Calculated properties

formula, symmetry, system, method, remark, strain perpendicular to the (001) plane [%]
AlGaNiRu, "P4mm, tetragonal", -2% isotropic strain within the (001) plane, PBEsol, -, 1.919
L10 FePt, -, +1.5% isotropic strain within the (001) plane, PBEsol, -, -1.594
As6Ga7Sb, "I-4m2, tetragonal", -1.6% isotropic strain within the (001) plane, PBEsol, -, 1.435
Te8WZr, "P422, tetragonal", +2.4% isotropic strain within the (001) plane, PBEsol, -, -0.863
Mo5B2Si, I4/mcm, +1.2% biaxial strain in the (001) plane, r2SCAN, -, -1.100
Ba2FeNbO6, P4/mmm, +1.6% biaxial strain in the (001) plane, PBEsol, -, -1.528
monoclinic CNa2O3, -, -1.5% isotropic strain within the (001) plane, r2SCAN, doubtful, 1.500
D022 NbAl3, I4/mmm, +0.75% biaxial strain in the (001) plane, PBEsol, -, -0.267
Cu6InSn, "P4/mmm, tetragonal", +1% isotropic strain within the (001) plane, PBE, -, -1.082
As2BaCuRu, "I-4m2, tetragonal", +1% isotropic strain within the (001) plane, r2SCAN, -, -1.179
O9PbSr2Ti3, "P4/mmm, tetragonal", +0.5% isotropic strain within the (001) plane, r2SCAN, -, -0.334
PbS5Sn4, "I4/mmm, tetragonal", +1.5% isotropic strain within the (001) plane, PBEsol, -, -0.300